Computed values

NiCuAl3(11-20) surface (R3m) (slab thickness = 8.3 Å) was studied in SevenNet-0 (machine-learned potential), where its surface energy equals 1.10 J/m2.
Within r²SCAN+rVV10, La2Pd3TiGe4 (P-4m2) is found to have a density of states within about 0.4 eV of the Fermi level of 0.453 states/eV per atom.